crystal, space group, case, functional, remark, result
ZrBrCl, -, "Se on the Cl site (SeCl) in a sheet, Se doping level: 12.5%", DFT-PBEsol, -, total magnetization of the cell 1 μB; maximum site-projected spin moment 0.228 μB
cubic cesium potassium copper fluoride Cs2KCuF6, "Fm-3m, cubic", "O on the F site (OF), sublattice concentration 1/24", N12, -, total magnetization of the cell 9 μB; maximum site-projected spin moment 1.038 μB
cubic RuSeTe, "P213, cubic", "neutral antisite Ru on the Te sublattice (RuTe), 24-atom supercell", DFT-r2SCAN, -, total magnetization of the cell 2 μB; maximum site-projected spin moment 1.242 μB
YGe2TaO8, I-4, "neutral Ge vacancy (site 2 of 2), 24-atom cell", LAK, -, total magnetization of the cell 4 μB; maximum site-projected spin moment 0.716 μB
CdAl4As4S, R3m, "Zn substituting for Al (site 3 of 4), 1 in 16", DFT-r2SCAN, "doubtful: the moment doesn't fit the electron count, so bands are partly filled on this k-mesh", total magnetization of the cell 0.556 μB; maximum site-projected spin moment 0.088 μB
tetragonal ordered PbSe0.75Te0.25, "P4/mmm, tetragonal", "Bi on the Te site (BiTe), sublattice concentration 1/4", SCAN, doubtful, total magnetization of the cell 0.381 μB; maximum site-projected spin moment 0.074 μB
1T-VSe2, -, "S on the Se site (S_{Se}), sublattice concentration 1/18", HSEsol, "doubtful: the cells may differ in a second way, such as a distortion that only some of them made, so their differences needn't come from the stated change", total magnetization of the cell 10.31 μB; maximum site-projected spin moment 1.489 μB
wurtzite-derived MgGeN2, -, "In on the Ge site (InGe), sublattice concentration 1/8", rev-vdW-DF2, -, total magnetization of the cell 0.925 μB; maximum site-projected spin moment 0.140 μB
hexagonal Y2O3, "P-3m1, trigonal", "H on the O site (HO) (6-fold site), H doping level: 5.56%", DFT (LDA), doubtful, total magnetization of the cell 0.000 μB; maximum site-projected spin moment 0.000 μB
orthorhombic cesium zirconium oxide Cs2ZrO3, "Cmcm, orthorhombic", "neutral Cs vacancy (VCs), 36-atom supercell", DFT-r2SCAN, -, total magnetization of the cell 1 μB; maximum site-projected spin moment 0.053 μB
geikielite (MgTiO3), "R-3, rhombohedral", "Cd on the Ti site (CdTi), Cd doping level: 7.14%", r²SCAN+D3(BJ), -, total magnetization of the cell 2 μB; maximum site-projected spin moment 0.352 μB
Ca2Ga2O5, Ima2, "Co substituting for Ga (4-fold site), 25% Co", PBEsol+SOC, -, total magnetization of the cell 3.995 μB; maximum site-projected spin moment 2.758 μB; largest absolute orbital contribution to an atom's magnetic moment 0.139 μB
cubic intermetallic ScRhZn4, "F-43m, cubic", "Ti on the Sc site (TiSc), sublattice concentration 1/4", DFT-r2SCAN, -, total magnetization of the cell 1 μB; maximum site-projected spin moment 1.011 μB
hexagonal intermetallic Fe3GaSn2, "P6/mmm, hexagonal", "neutral Ga vacancy (VGa), 36-atom supercell", DFT-PBEsol, "doubtful: the moment doesn't fit the electron count, so bands are partly filled on this k-mesh", total magnetization of the cell 2.839 μB; maximum site-projected spin moment 2.208 μB
orthorhombic perovskite ZnGeO3, -, "Si on the Zn site (SiZn), sublattice concentration 1/8", r²SCAN+D3(BJ), "doubtful: the moment doesn't fit the electron count, so bands are partly filled on this k-mesh", total magnetization of the cell 0.667 μB; maximum site-projected spin moment 0.190 μB
orthorhombic ordered Sn0.5Ge0.5O2, "Cmmm, orthorhombic", "Al on the Sn site (AlSn), Al doping level: 25%", DFT-r2SCAN, doubtful, total magnetization of the cell 0.185 μB; maximum site-projected spin moment 0.049 μB
hexagonal yttrium manganese aluminum sulfide Y3MnAlS7, "P63, hexagonal", "P on the S site (PS) (site 3 of 3), sublattice concentration 1/14", DFT-HSE06, not the ground state, total magnetization of the cell 9 μB; maximum site-projected spin moment 4.360 μB
tetragonal lithium cadmium gallium sulfide LiCd2GaS4, "I-42m, tetragonal", "neutral Ga vacancy (VGa), 32-atom supercell", PBEsol+SOC, doubtful, total magnetization of the cell 0.040 μB; maximum site-projected spin moment 0.011 μB
tetragonal Ga2SbBi, "P-4m2, tetragonal", "neutral Bi vacancy (VBi), 32-atom supercell", r²SCAN+D3(BJ), doubtful, total magnetization of the cell 0.003 μB; maximum site-projected spin moment 0.000 μB
LiHfPtAl, F-43m, "Cd substituting for Al, 1 in 8", DD-RSH-CAM, doubtful, total magnetization of the cell 1 μB
rhombohedral potassium barium molybdenum oxide K2BaMo2O8, "R-3m, rhombohedral", "neutral antisite Ba on the K sublattice (BaK), 26-atom supercell", DFT-r2SCAN, -, total magnetization of the cell 1 μB; maximum site-projected spin moment 0.396 μB
tetragonal HfSiO4, "I41/amd, tetragonal", "Al on the Si site (AlSi), Al doping level: 25%", DFT-PBEsol, "doubtful: the moment doesn't fit the electron count, so bands are partly filled on this k-mesh", total magnetization of the cell 0.803 μB; maximum site-projected spin moment 0.093 μB
Al5P3As2, C2, "neutral P vacancy (site 1 of 2), 30-atom cell", r²SCAN+D3(BJ)-ATM, -, total magnetization of the cell 1 μB; maximum site-projected spin moment 0.080 μB
rhombohedral scandium vanadium oxide Sc3VO6, "R-3, rhombohedral", "Hf on the vanadium site (Hf_{V}) (site 2 of 2), sublattice concentration 1/4", DFT-r2SCAN, -, total magnetization of the cell 7 μB; maximum site-projected spin moment 1.994 μB
spinel SnGe2N4, -, "neutral Ge vacancy (VGe), 28-atom supercell", Hartree-Fock, -, total magnetization of the cell 4 μB; maximum site-projected spin moment 0.810 μB
tetragonal ordered ZnSn0.5Si0.5N2, "I-4, tetragonal", "Bi on the Sn site (BiSn), sublattice concentration 1/5", DFT-r2SCAN, -, total magnetization of the cell 0.994 μB; maximum site-projected spin moment 0.174 μB
Ca2In4O7N, P1, far pair, DFT (LDA), -, total magnetization of the cell 2 μB; maximum site-projected spin moment 0.437 μB
monoclinic K4HClBr2, "P2/m, monoclinic", "S on the Cl site (SCl), sublattice concentration 1/4", r²SCAN+D4, -, total magnetization of the cell 1 μB
Li3PS4, Pmn21, "neutral Li vacancy (site 2 of 2), 32-atom cell", DFT-PBEsol, -, total magnetization of the cell 0.909 μB; maximum site-projected spin moment 0.097 μB
LiNbO3-type ZnTiO3, R3c, "Mg substituting for Ti, 12.5% Mg", vdW-DF-C09, "doubtful: the moment doesn't fit the electron count, so bands are partly filled on this k-mesh", total magnetization of the cell 1.89 μB; maximum site-projected spin moment 0.151 μB
monoclinic yttrium scandium indium selenide YSc2In3Se6, "C2/m, monoclinic", "Pb on the In site (PbIn) (site 1 of 2), sublattice concentration 1/9", DFT-PBEsol, "doubtful: the moment doesn't fit the electron count, so bands are partly filled on this k-mesh", total magnetization of the cell 0.861 μB; maximum site-projected spin moment 0.145 μB
NbMnPt14, P4/mmm, "neutral Pt vacancy (site 2 of 5), 32-atom cell", DFT-PBEsol, doubtful, total magnetization of the cell 7.584 μB